{"formula": "am-InGaZnO4", "case": "Ga atom (with a share of the trapped electrons; neighbours O at 1.89, 1.92, 1.95 and 1.96 Å; nearest metal In at 2.62 Å; 1.95 Å from the defect) at an O vacancy (charge 0; the missing O was bonded to 2 In and 2 Ga; nearest metals In at 1.6 Å, Ga at 2.0 Å, Ga at 2.4 Å, In at 2.6 Å and Zn at 2.9 Å)", "xc": "r2SCAN", "remark": "such values missed their lab check; a learned potential made the glass", "C_Q(⁷¹Ga) [MHz]": 31.4, "asymmetry ηQ of the quadrupole coupling tensor": 0.53}